- PbCd2SeTe2 in Cm, monoclinic: hybrid DFT (HSE06) theoretical smallest direct gap 2.184 eV